First-principles data

A neutral Hf vacancy in Hf2GaC (R-3m) (28-atom cell, from the pure elements) was studied in TM (remark: doubtful: it includes the strain energy of another functional's geometry), where its formation enthalpy equals 5.70 eV.
Within LDA, a neutral nitrogen vacancy defect (VN) (next to 4 Hf and 2 Ti) in ordered Hf1.5Ti0.5N (No. 38) (24-atom supercell, elemental reference states) (remark: doubtful: it includes the strain energy of another functional's geometry) is found to have a formation enthalpy of 5.36 eV.
Neutral nickel on the copper site (NiCu) (site 3 of 3) in Cu4Ni3Co (No. 35) (32-atom supercell, elemental reference states) was studied in PBEsol, where its formation enthalpy equals -0.10 eV.
Within r2SCAN, a neutral silicon vacancy defect (VSi) (site 4 of 9) in ordered Sn0.4375Si0.5625 (No. 8) (48-site supercell, μ_Si at the Si-rich limit) (remark: doubtful: a label or description may not fit the structure that was computed) is found to have a formation enthalpy of -0.16 eV.
Within HSE06, the neutral sulfur self-interstitial (S_{i}) in GeBi4S7 (No. 8) (36-atom supercell, elemental reference states) (remark: doubtful: it includes the strain energy of another functional's geometry) is found to have a formation enthalpy of 1.04 eV.
The neutral selenium self-interstitial (Se_{i}) in In3ZnAsSe4 (No. 1) (36-atom supercell, elemental reference states) was studied in PBEsol, where its formation enthalpy equals 1.37 eV.
A neutral hafnium vacancy defect (VHf) (site 2 of 2) in AlGa2NiRh2Hf3 (No. 8) (27-atom supercell, elemental reference states) was studied in HSE06 (remark: doubtful: it includes the strain energy of another functional's geometry), where its formation enthalpy equals 4.03 eV.
A neutral Se-on-Pt antisite (next to 3 S and 3 Se) in TiPt2S3Se3 (Cm) (27-atom cell, from the pure elements) was studied in optB88-vdW (remark: doubtful: it includes the strain energy of another functional's geometry), where its formation enthalpy equals 1.76 eV.
A neutral Pb vacancy (site 2 of 3) in Pb3CdSnS5 (Cm) (30-atom cell, from the pure elements) was studied in r2SCAN, where its formation enthalpy equals 1.29 eV.
Within PET-OMat-S (machine-learned potential), a neutral Cu-on-Se antisite in CuMn2InSe4 (I-42m) (32-atom cell, from the pure elements) (remark: doubtful) is found to have a formation enthalpy of 2.97 eV.
Within MACE-MPA-0+D3(BJ) (machine-learned potential), a neutral As vacancy in AsOF (P21) (36-atom cell, from the pure elements) is found to have a formation enthalpy of 4.94 eV.
Neutral silver on the lithium site (AgLi) in AgIr2LiO6 (No. 146) (40-atom supercell, elemental reference states) was studied in r²SCAN-L (remark: doubtful: it includes the strain energy of another functional's geometry), where its formation enthalpy equals 3.90 eV.